crystal	symmetry	case	theory	remark	result
diamond-cubic Ge	Fd-3m	vacancy of Ge, net spin 2 μB at charge -2 and 1 μB at charge -3	DD-r2SCAN	the spin is unsure	(−2/−3) charge transition level above the VBM 0.58 eV; (−2/−3) charge transition level below the CBM 0.13 eV
N on O's site in amorphous In-Zn oxide (In:Zn = 2:1)	-	at an O site originally bonded to In at 2.04 Å, In at 2.05 Å, In at 2.11 Å	DFT (r2SCAN)	a learned potential made the glass; not checked against measurements, and a related check on crystals missed; one site in one model; includes a lasting rearrangement of the glass	(+1/−1) charge transition level above the VBM 0.59 eV
2H-moly disulfide	-	tin on the molybdenum site	DD-RSH-CAM	-	(0/−1) charge transition level above the VBM 0.35 eV; (0/−1) charge transition level below the CBM 1.12 eV; (−1/−2) charge transition level above the VBM 0.95 eV; (−1/−2) charge transition level below the CBM 0.52 eV
N on O's site in amorphous In-Ga-Zn oxide (In:Ga:Zn = 4:1:1)	-	at an O site originally bonded to In at 2.14 Å, In at 2.18 Å, In at 2.24 Å, In at 2.40 Å	hybrid DFT (HSE06)	a learned potential made the glass; not checked against measurements, and a related check on crystals missed; one site in one model	(+1/−1) charge transition level above the VBM 1.51 eV
an adatom of Bi on free-standing monolayer InSe	-	-	r2SCAN+rVV10	the carrier is lower when delocalised; the same atoms are lower as another defect; such values missed their lab check	(0/−1) charge transition level above the VBM 2.48 eV; (0/−1) charge transition level below the CBM -0.41 eV; vacuum-referenced (0/-1) charge transition level -3.79 eV
an extra Ru atom in organosilicate glass (SiCOH) with one methyl group to three Si	-	mean over cells' lowest sites	DFT (r2SCAN)	not checked against measurements; the glass is a bond-switching model	(+2/+1) charge transition level above the VBM 1.14 eV; (+1/0) charge transition level above the VBM 2.51 eV; (0/−1) charge transition level above the VBM 4.97 eV
α-Al2O3	R-3c	B on O's site	DD-RSH-CAM	the host's gap may be too wide	(+3/+2) charge transition level above the VBM 4.91 eV; (+3/+2) charge transition level below the CBM 5.07 eV; (+2/+1) charge transition level above the VBM 5.68 eV; (+2/+1) charge transition level below the CBM 4.30 eV; (−1/−2) charge transition level above the VBM 7.43 eV; (−1/−2) charge transition level below the CBM 2.55 eV
alpha-quartz germanium(IV) oxide	-	tantalum in an interstitial position	hybrid DFT (HSE06)	a lower state may be missing; spin-orbit coupling matters here, and is left out; less sure for a partly filled d or f shell; the host's gap may be too narrow; the guest may have taken a host atom's site; this method missed its lab check	(+3/+1) charge transition level above the VBM 3.26 eV; (+3/+1) charge transition level below the CBM 2.59 eV